First-principles data

Crystal; Space group; Case; Functional; Remark; Result
intermediate in the aqueous cleavage of the B-O bond of B(OH)2-OSi(OH)3 (a cluster model of borosilicate glass) by acid hydrolysis with H3O⁺; -; "no further explicit waters, etchant at 1 mol/L, associative path; at this point: adduct"; ωB97M-V/SMD//B3LYP-D4; -; "Wiberg bond order (WBO) of the boron–oxygen bond to the leaving group 0.46; q_IAO(central B) 0.96 e; leaving-oxygen IAO charge -0.76 e"
the gas-phase oxidative addition Co(CO)2(NO) + Si2H6 → Co(SiH3)2(CO)2(NO); -; -; r²SCAN-D4//ωB97X-D3(BJ); "the same calculation in ωB97M-V missed its lab check on transition metals' reaction enthalpies; spin-contaminated; the path may end in a higher isomer of the product"; reaction enthalpy ΔHr (298 K) -128.2 kJ mol⁻¹
bixbyite In2O3; Ia-3; Tc on In's site, in its lowest form at each charge; DD-r²SCAN; "the supercell may bias an open shell's anisotropy; not checked against measurements"; "algebraically smallest eigenvalue of Pij, the elastic dipole tensor, in the +1 charge state with EF at the valence-band edge (positive if the crystal expands) -5.7 eV; intermediate principal value of the elastic dipole tensor (positive = expansive) for charge state +1, Fermi level at the VBM -5.7 eV; elastic dipole tensor, max. principal value (q = +1, EF at VBM, > 0 for expansion) -4.5 eV"
ferroelectric LiNbO3; -; chlorine interstitial; r²SCAN; -; Bader charge of the Cl atom in charge state -1 -0.65 e
the Al vacancy on Al/Lu-terminated L12 Al3Lu(111); -; ideal cut; PBEsol; "the same calculation in r2SCAN missed its lab check on pure metals' adatoms; this ideal face wouldn't be stable in equilibrium"; "energy barrier to migration 1.12 eV; Q (E_f + Em) for the stoichiometric crystal at 300 °C 2.06 eV; migration barrier counted from the lowest metastable state on its path 1.12 eV"
polar orthorhombic (Pca21) Hf0.5Zr0.5O2 with Ce on 18.8% of the cation sites; -; stress-free, one quasi-random Hf13Zr13Ce6O64 cell, single domain, axis 1 the long one and 3 along the polarization as counted from fluorite; r²SCAN+rVV10; not checked against measurements; "piezoelectric stress coefficient e33 -1.54 C/m²; piezoelectric stress coefficient e31 -1.15 C/m²; piezoelectric stress coefficient e32 -1.50 C/m²; piezoelectric stress coefficient e15 -0.11 C/m²; piezoelectric stress coefficient e24 0.70 C/m²"
(100) silicon with a 2×1 dimer reconstruction and every dimer atom singly H-terminated; -; "etch step H2O2(g) → OH (on the site's neighbour Si) + OH (on the site's own Si), with the surface's Si-Si parted (the first reaction of H2O2 near the Si-O back bond of (*O)2(*SiH)SiH; O inserted in two of its back bonds), cell area 1.18 nm²"; HSE06-D3(BJ)//r²SCAN+rVV10 with a ωB97M-V cluster correction; not checked against measurements; "reactant adsorption energy (negative if bound) -0.28 eV; E_rxn (product minus isolated reactants) -6.11 eV"
non-crystalline InGaZnO4; -; "Ga atom (bonded to 4 O; 3.54 Å from the defect) at an O vacancy holding two H (charge +2; as one H on metal and a hydroxyl; the missing O was bonded to 2 Ga and 1 Zn; nearest metals Ga at 1.8 Å, Ga at 1.9 Å, Zn at 2.5 Å, Zn at 3.9 Å and Ga at 3.9 Å)"; LAK on r²SCAN geometries; "such values missed their lab check; a learned potential made the glass"; gallium-71 quadrupolar coupling C_Q -8.5 MHz
gaseous W(N2); -; name: (dinitrogen)tungsten; B2GP-PLYP-D3(BJ)//ωB97X-D3(BJ); a ground state's spin is unsure; ΔE_elec (septet minus quintet) 0.21 eV
bare copper(111); -; "HfCl4 adsorbed on a full inhibitor layer of ethanol (bound by EtOH → C2H5O* + ½ H2; 4.7 per nm²), surface cell area 1.48 nm²"; transition-state theory on optB88-vdW//r²SCAN+rVV10; "not checked against measurements; with estimated vibrations"; "decadic logarithm of the molecular desorption rate constant in s⁻¹ at 150 °C 12.1; decadic logarithm of the molecular desorption rate constant in s⁻¹ at 250 °C 12.9"
monoclinic ZrO2; -; hydrogen-fluorine pair (H_i–F_O), charge state 0, at the O site coordinated by 3 Zr at 2.05–2.16 Å; r²SCAN; -; "net Bader charge of one zirconium atom located 1.8 Å from the centre of the defect 2.60 e; net Bader charge of one oxygen atom located 2.4 Å from the centre of the defect -1.36 e; net Bader charge of one zirconium atom located 2.5 Å from the centre of the defect 2.66 e; net Bader charge of one oxygen atom located 2.5 Å from the centre of the defect -1.29 e; net Bader charge of one zirconium atom located 2.6 Å from the centre of the defect 2.67 e; net Bader charge of one oxygen atom located 2.7 Å from the centre of the defect -1.30 e"
reaction cyclo[CH(SiI)CHCHCHCH]* → cyclo[CH(Si)CHCHCHCH]* + I* on Si-terminated hexagonal MoSi2(10-11); -; -; rev-vdW-DF2; this method missed its lab check; activation energy from the adsorbed reactant 0.48 eV
INT2 for Ti–O cleavage by HF in the TiO2 cluster model Ti(OH)3-OTi(OH)3 in aqueous solution; -; "3 further explicit waters, etchant at 1 mol/L, a path on which the metal first binds the new group; at this point: with the bond whole and a new group other than water on the metal"; ωB97M-V/SMD//B3LYP-D4; -; "Wiberg bond order (WBO) of the titanium–oxygen bond to the leaving group 0.50; q_IAO(central Ti) 1.48 e; leaving-oxygen IAO charge -0.81 e; WBI(Ti–F, new bond) 0.66"
polar orthorhombic (Pca21) Hf0.5Zr0.5O2 with Al on 12.5% of the cation sites and Nb on 12.5% of the cation sites; -; stress-free, one quasi-random Hf12Zr12Al4Nb4O64 cell; r²SCAN+rVV10; -; "ECN(Al) 5.4; average bond distance of Al to its bonded neighbors 1.929 angstrom; ECN(Hf) 6.4; average bond distance of Hf to its bonded neighbors 2.112 angstrom; ECN(Zr) 6.3; average bond distance of Zr to its bonded neighbors 2.122 angstrom"
the reaction CH3CH(CH3)NCHCHNC(CH)CH3* → CH3CH(CH3)NCCHNC(CH)CH3* + H* on Al/Co-terminated CoAl(110); -; -; harmonic transition-state theory on optB88-vdW//rev-vdW-DF2; "the same calculation in rev-vdW-DF2 missed its lab check on barriers; the program warned about an electronic state"; "log10(kf/s⁻¹) at 200 °C 5.7; log10(kf/s⁻¹) at 300 °C 7.0; log10(kf/s⁻¹) at 400 °C 8.0; log10 of the reverse reaction rate per site in s⁻¹ at unit coverages and 300 °C 2.2"
H + NiCl2 → HCl + NiCl (abstraction, gas phase); -; -; ωB97M-V//ωB97X-D3(BJ); -; "κ_Eck at 100 °C for the highest-lying TS 1; κ_Eck at 200 °C for the highest-lying TS 1; κ_Eck at 300 °C for the highest-lying TS 1; κ_Eck at 400 °C for the highest-lying TS 1"
dissociation of adsorbed H2 into 2 H adatoms on Ru(0001) at an acetylacetonate coverage of 2.5 nm⁻²; -; 1.59 nm² cell, acac: acetylacetonate; harmonic transition-state theory on r²SCAN+rVV10//rev-vdW-DF2; the same calculation in rev-vdW-DF2 missed its lab check on clean surfaces' barriers; "log10(kf/s⁻¹) at 200 °C 13.0; log10(kf/s⁻¹) at 300 °C 13.1; log10(kf/s⁻¹) at 400 °C 13.1; log10 of the reverse reaction rate per site in s⁻¹ at unit coverages and 300 °C 7.0; log10 of the reactive sticking probability at 300 °C, assuming no blocking by the layer 0.0"
I + Hg system (two neutral atoms in free space); -; most stable electronic state found within the spin-unrestricted approach; scalar-relativistic r²SCAN; -; "spin-squared expectation value ⟨S²⟩ at 0.9 Å 1.28; spin-squared expectation value ⟨S²⟩ at 1 Å 0.76; spin-squared expectation value ⟨S²⟩ at 1.1 Å 0.75; spin-squared expectation value ⟨S²⟩ at 1.2 Å 0.75; spin-squared expectation value ⟨S²⟩ at 1.3 Å 0.75; spin-squared expectation value ⟨S²⟩ at 1.4 Å 0.75"
B-Ta2O5; C2/c; interstitial Si, in the growth that favours it most, with chemical potentials relative to the elements of -0.85 eV for Si; r²SCAN with HSE06 band edges; "a lower state may be missing; an unsure finite-size correction; not checked against measurements"; "defect formation energy ΔHD,q (q = +4, EF = EV) -13.19 eV; formation energy for EF in the middle of the band gap -3.71 eV"
gaseous Li(O2CH); -; name: (formato)lithium; ωB97M-V//ωB97X-D3(BJ); more diffuse functions might bind the anion more; "proportion of Li 2s character in the extra electron's orbital in the optimised anion structure 67 %; contribution from outside the free atoms' occupied shells to the extra electron's orbital in the optimised anion 30 %; rms radius of the added electron's orbital at the anion equilibrium geometry 4.0 angstrom"
aluminum–silicon co-doped tetragonal HfO2 (P42/nmc), on 6.25% and 3.12% of cation sites respectively, with 1.56% of O sites vacant as compensation; -; zero stress, one Hf29Al2SiO63 special quasirandom structure (SQS); r²SCAN+rVV10; "this method missed its lab check; the tetragonal cell is distorted, and is tetragonal only on average"; total energy difference with respect to the polar Pca2_1 polymorph -30.1 meV per formula unit
cubic Au; Fm-3m, No. 225; substitutional iridium; RPBE + defect scattering theory; spin-orbit coupling would change it; specific residual resistivity (dilute limit) 4.06 μΩ cm per at.%
model 2 of the a-SiO2/a-InGaZnO4 interface with a nearby O vacancy and added N; -; 3.2 Å into the a-InGaZnO4 from interface 1; TASK; "one site in one model; the same calculation in HSE06 missed its lab check"; (+1/-1) charge transition level above the VBM of amorphous InGaZnO4 0.15 eV
gas-phase ion-pair formation e⁻ + Si(SiMe3)Cl3 → Si(SiMe3)Cl2⁺ + Cl⁻ + e⁻; -; -; r²SCAN-D4//ωB97X-D3(BJ); not checked against measurements; thermochemical reaction threshold ΔE(0 K) 7.77 eV